1. B2 MnPd, iron substituting for manganese, 1 out of 16: HSE06 hybrid DFT (remark: doubtful) total magnetization of the cell 0.468 μB
2. KMnCl3 [P21/m], neutral F interstitial, 30-atom cell: LDA+U (remark: not the ground state) total magnetization of the cell 29 μB, maximum atom-resolved spin moment 4.730 μB
3. hafnium vanadate [Pa-3], scandium substituting for hafnium, 1 out of 4: GGA-PBEsol total magnetization of the cell 1 μB, maximum atom-resolved spin moment 0.067 μB
4. Co1 F1 Li1 O4 S1 [P-1], neutral fluorine-site vacancy, 32 atoms per supercell: GGA-PBEsol total magnetization of the cell 11 μB, maximum atom-resolved spin moment 2.462 μB
5. Al3 Ga4 N7 [Cm], manganese substituting for aluminum (site 2 of 3), 16.7% Mn substitution: DFT-LDA total magnetization of the cell 4 μB, maximum atom-resolved spin moment 3.322 μB
6. Ga1 In2 Se2 Te1, neutral gallium-site vacancy (next to 1 In, 2 Se and 1 Te) in a sheet, 36 atoms per supercell: r2SCAN+rVV10 (remark: doubtful: the moment doesn't fit the electron count, so bands are partly filled on this k-mesh) total magnetization of the cell 0.500 μB, maximum atom-resolved spin moment 0.075 μB
7. antiperovskite Ba3SnO [Pm-3m], Cl substituting for O, 1 in 8: HSE06 hybrid DFT total magnetization of the cell 3 μB, maximum atom-resolved spin moment 0.167 μB
8. L12 FePd₃, yttrium substituting for palladium, 1 out of 24: r2SCAN+rVV10 (remark: doubtful) total magnetization of the cell 33.82 μB
9. Cl6 Li2 Rb1 Y1 [R-3], neutral yttrium-site vacancy, 40 atoms per supercell: r2SCAN+D3(BJ)-ATM total magnetization of the cell 3 μB, maximum atom-resolved spin moment 0.418 μB
10. CsH [P-6m2], neutral H vacancy, 36-atom cell: MGGAC total magnetization of the cell 1.011 μB, maximum atom-resolved spin moment 0.017 μB
11. Mo2 S4 V1 [P-1], titanium substituting for vanadium, 1 out of 4: HSE06 hybrid DFT total magnetization of the cell 1 μB, maximum atom-resolved spin moment 2.459 μB
12. Al1 As8 Ga7 [Cm], neutral arsenic-on-gallium antisite defect (site 3 of 7), 48 atoms per supercell: DFT-LDA total magnetization of the cell 0.000 μB, maximum atom-resolved spin moment 0.000 μB
13. Al1 As2 Ga3 Sb2 [P1], neutral hydrogen in an interstitial position, 32 atoms per supercell: DFT-LDA (remark: doubtful) total magnetization of the cell 0.133 μB, maximum atom-resolved spin moment 0.036 μB
14. B2 Cu2 S3 Se1 [C2], arsenic substituting for sulfur (site 2 of 2), 1 out of 12: GGA-PBEsol (remark: doubtful: the moment doesn't fit the electron count, so bands are partly filled on this k-mesh) total magnetization of the cell 0.889 μB, maximum atom-resolved spin moment 0.116 μB
15. Ba2UZnO6 [Fm-3m], neutral U-on-Zn antisite, 40-atom cell: PBEsol+U total magnetization of the cell 4 μB, maximum atom-resolved spin moment 0.855 μB
16. Al3 Cr1 O8 Zn2 [R-3m], neutral zinc-on-aluminum antisite defect, 28 atoms per supercell: LDA+U total magnetization of the cell 5 μB, maximum atom-resolved spin moment 2.665 μB
17. demicheleite-(Cl) (bismuth thiochloride) [Pnma], magnesium substituting for bismuth, 25% Mg substitution: r2SCAN+rVV10 total magnetization of the cell 1 μB, maximum atom-resolved spin moment 0.399 μB
18. half-Heusler TiPtGe [F-43m], Bi substituting for Pt, 25% Bi: mTASK (remark: doubtful: the moment doesn't fit the electron count, so bands are partly filled on this k-mesh) total magnetization of the cell 4.781 μB, maximum atom-resolved spin moment 1.060 μB
19. alpha-La₂W₂O₉, phosphorus substituting for oxygen (site 7 of 9), 1 out of 18: HLE17 total magnetization of the cell 1 μB, maximum atom-resolved spin moment 0.402 μB
20. La2 O6 W1 [P2₁/c], chlorine substituting for oxygen (site 2 of 3), 4.17% Cl substitution: GGA-PBEsol total magnetization of the cell 1 μB
21. Ag2 Be1 Se4 Sn1 [I-4], bismuth substituting for selenium, 1 out of 16: GGA-PBEsol (remark: doubtful) total magnetization of the cell 0.092 μB, maximum atom-resolved spin moment 0.018 μB
22. zircon-type yttrium vanadate, ruthenium substituting for vanadium, 1 out of 6: LDA+U total magnetization of the cell 1 μB, maximum atom-resolved spin moment 0.571 μB
23. TiMnO4 [P21/c], neutral Ti vacancy, 36-atom cell: HSE06 hybrid DFT (remark: doubtful) total magnetization of the cell 4 μB, maximum atom-resolved spin moment 2.697 μB
24. Mg3 O4 Zn1 [C2/m], neutral zinc-site vacancy, 32 atoms per supercell: DFT-LDA (remark: doubtful) total magnetization of the cell 0.303 μB, maximum atom-resolved spin moment 0.080 μB